Calculated properties

Formula	Symmetry	Case	Method	Remark	Surface energy γ [J m-2]
TiTaRu2 (110) surface	P4/mmm	film thickness 4.3 Å	PBE	doubtful: it includes the strain energy of another functional's geometry	2.2
LaMgSi	I41md	(110) surface, 7.7 Å film	PET-OMat-S (machine-learned potential)	-	0.9
Co3Cu2 (001) surface	Immm	film thickness 6.1 Å	EAM (force field)	-	2.3
Nb2As3P (010) surface	Cm	film thickness 6.7 Å	r²SCAN+D3(BJ)	-	2.0
GaAlP2	P3m1	(11-20) surface, 7.8 Å film	PW91	doubtful: it includes the strain energy of another functional's geometry	0.8
CuBiOTe	P4/nmm	(100) surface, 6.0 Å film	r2SCAN	doubtful: it includes the strain energy of another functional's geometry	0.4
PbSn	R-3m	(11-20) surface, 8.5 Å film	MACE-MPA-0 (machine-learned potential)	-	0.3
BaSn (001) surface	Cmcm	film thickness 18.9 Å	MACE-MPA-0 (machine-learned potential)	-	0.5
RuPd2NiGe2 (100) surface	P4/nmm	film thickness 5.5 Å	LDA	doubtful: it includes the strain energy of another functional's geometry	1.7
NiAs-type PdSb (10-10) surface	-	film thickness 3.5 Å	PET-MAD-S 1.6 (machine-learned potential)	-	0.7
BaCuO2 (001) surface	Cmcm	film thickness 8.0 Å	MACE-MPA-0 (machine-learned potential)	-	0.6
rock-salt TiN (001) surface	Fm-3m	film thickness 8.5 Å	SevenNet-0 (machine-learned potential)	-	1.4